Simulation summary

Within LDA, C4H10Cl2N6O4Zn (P21/c) (at 8 GPa) is found to have a calculated band gap of 4.22 eV.